Co$_3$Rh$_3$Ti$_2$ [No. 115], point defect Ni$_{\mathrm{Co}}$ (next to 4 Co, 4 Rh and 4 Ti), 16.7% Ni-doped
functional: GGA-PBE
remark: doubtful
net magnetic moment of the simulation cell (spin only): 2.904 Bohr magnetons
largest on-site spin moment: 0.665 Bohr magnetons

PdPtSe$_2$S$_2$ [No. 14], (010) face, d$_{slab}$ = 5.6 Å
functional: PET-MAD-S 1.6 (machine-learned potential)
E$_{surf}$: 0.85 J/m2

NaRbH$_2$ [No. 123]
functional: GGA-PBEsol
ε$_∞$ (isotropic average): 3.215
zero-frequency electronic refractive index (directional average): 1.793
birefringence Δn (n$_e$ − n$_o$): -0.020

MoW$_2$TeO$_{12}$ [No. 1]
functional: GGA-PBE
formation enthalpy: -1.73 eV per atom